Crystal, Space group, Method, Remark, Mixing energy relative to Rb4IrCuC4 and Cs4IrCuC4 in the P-3m1 structure [meV/atom]
trigonal C4Cs2CuIrRb2, P3m1, DFT (PBE), doubtful: it includes the strain energy of another functional's geometry, 4.453